Cd4SSe2Te [Pm], biaxial ε∥ = +1%, (001) plane
functional: HSE06@PBE
theoretical band gap: 1.02 eV

Al2Sc5N7 [C2/m], biaxial ε∥ = -1.5%, (001) plane
functional: DFT-PBEsol
theoretical band gap: 0.24 eV